Computed values

Sn3SSe5 (space group R3, no. 146) by r2SCAN (remark: doubtful: it includes the strain energy of another functional's geometry) -> E_form -0.43 eV per atom
Nb2AsP(010) surface (space group Imm2, no. 44), 11.9 Å thick film by PBEsol -> DOS within ~0.2 eV of EF 0.533 states/eV per atom
Ba3Al3SiGe2(10-10) surface (space group R32, no. 155), 8.7 Å thick film by r²SCAN+D3(BJ) (remark: doubtful: it includes the strain energy of another functional's geometry) -> surface formation energy 0.92 J/m²
Ga2SeS (space group P-6m2, no. 187) by HSE06@PBE -> computed electronic band gap 1.81 eV
Zr3CN, (0001) film, about 10 Å thick, with O for the outermost C by PBEsol -> DOS within ~0.2 eV of EF 0.807 states/eV per atom
zinc-blende GaSb (space group F-43m), Sn substituting for Sb, 1 in 16 by r2SCAN (remark: doubtful) -> total spin magnetic moment of the cell 0.000 Bohr magnetons, max. atomic spin moment ms 0.000 Bohr magnetons
CdZnSeTe (space group R3m) by HSE06 -> computed electronic band gap 1.71 eV
Cr3AlO4Cl4, neutral v(Cr) defect (6-fold site) in a sheet, 24-atom supercell by r2SCAN (remark: doubtful) -> electron affinity 6.65 eV
MgSiAs2, (11-20) film, about 10 Å thick (on the ordered crystal's own axes), with P for the outermost As by HSE06 -> computed electronic band gap 1.05 eV
cubic perovskite KBiO3 (space group Pm-3m, no. 221) by MACE-MPA-0 (machine-learned potential) -> polycrystalline shear modulus in the Voigt-Reuss-Hill approximation 51.00 GPa, polycrystalline Young's modulus (Hill) 125.5 GPa, elastic stiffness coefficient c11 182.7 GPa, elastic stiffness coefficient c12 24.82 GPa, elastic stiffness coefficient c44 37.79 GPa, νH 0.230
TiCoSi(10-10) surface (space group P-62m, no. 189), 20.9 Å thick film by LDA (remark: doubtful: it includes the strain energy of another functional's geometry) -> surface formation energy 3.28 J/m²
NiPO3 (space group C2/m) by rev-vdW-DF2 (remark: not the ground state) -> computed electronic band gap 0.43 eV
Sn2Ge2SSe3 (space group Pm, no. 6), neutral v(Se) defect (site 3 of 6), relative to the pure elements, supercell of 32 atoms by LDA -> ΔEf 2.36 eV
ZnSnCTe (space group R3m) by PBE -> DOS within ~0.4 eV of EF 0.117 states/eV per atom
Nb3Cl8 (space group P-3m1, no. 164), neutral Cu(i) defect, Cl-rich environment, 44 atoms per supercell by PBE+D3(BJ) -> ΔEf 1.53 eV
L12 CdPt3, La(Cd) defect, 1 in every 8 substituted by PBE (remark: doubtful: it includes the strain energy of another functional's geometry) -> substitutional energy -2.24 eV
NbMoSe4 (space group P-6m2, no. 187) by r²SCAN+rVV10 -> DOS within ~0.4 eV of EF 0.379 states/eV per atom
In2Al5(100) surface (space group C2/m, no. 12), 13.4 Å thick film by PBEsol+D3(BJ) -> work function φ 4.14 eV
BaSrTi2O6 (space group Fm-3m, no. 225) by AM05 -> volume 12.3 Å³/atom
TaSnSe4 (space group P2/m), sheet, 1 layer by LDA -> work function φ 5.56 eV
L12 Fe3Pd(111) surface, 6.5 Å thick film by PBE -> DOS within ~0.2 eV of EF 1.340 states/eV per atom, near-EF spin polarization -74.15 %, max. atomic spin moment ms 2.864 Bohr magnetons
InGaMgO4 (space group R3m) by HSE06@PBE -> computed electronic band gap 3.61 eV
LiAlO2(001) surface (space group P41212, no. 92), 9.4 Å thick film by WC -> computed electronic band gap 3.77 eV
PdTe2, (10-10) film, about 11 Å thick, with S for the outermost Te by r2SCAN -> DOS within ~0.2 eV of EF 0.420 states/eV per atom
PbCdTe2 (space group R-3m, no. 166), Sb(Pb) defect, 1 in every 7 substituted by r2SCAN -> DOS within ~0.4 eV of EF 0.143 states/eV per atom
Li2CdSiO4 (space group C2221, no. 20) by revTPSS (remark: doubtful: it includes the strain energy of another functional's geometry) -> E_form -2.16 eV per atom
NbSnS4, two-dimensional crystal by r2SCAN -> work function φ 5.77 eV
NiH (space group Fm-3m), (001) surface, 9.3 Å film by WC (remark: doubtful: it includes the strain energy of another functional's geometry) -> surface formation energy 1.59 J/m²
CuPt-ordered Ga2AsSb (space group R3m), (11-20) surface, 8.3 Å film by PET-MAD-S 1.6 (machine-learned potential) -> surface formation energy 0.56 J/m²
2H-WTe2, two-dimensional crystal, 1-layer by rVV10 (remark: doubtful: it includes the strain energy of another functional's geometry) -> E_form 0.21 eV per atom
Sn2SiGe3 (space group P3m1, no. 156) by rev-vdW-DF2 (remark: doubtful) -> DOS within ~0.2 eV of EF 0.048 states/eV per atom
Mg2Pb3SnS6 (space group P3m1, no. 156) by PBE -> lattice parameter a 4.027 angstrom, unit cell dimension c 20.14 angstrom